We ran TM on P substituting for B in Ba2Pd6BAs in R-3m (1 in 4) (remark: doubtful: it includes the strain energy of another functional's geometry) and found that its substitution energy is -1.04 eV.
When the (111) surface of MgPt3 in Pm-3m (4.5 Å film) is calculated with r²SCAN, the average nearest-neighbor distance is 2.720 Å, the distance between the top and bottom atomic planes of the slab is 2.499 Å and the minimum distance between any two atoms is 2.699 Å.
When CoCuH₆K₂ in P3̄m1 is calculated with DFT-LDA (remark: doubtful: it includes the strain energy of another functional's geometry), the E_form is -0.34 eV/atom.
When ReSe₇TeW₃ in Pm is calculated with optB86b-vdW, the electronic DOS in a window of about ±0.4 eV centered on the Fermi energy is 0.225 states/eV per atom.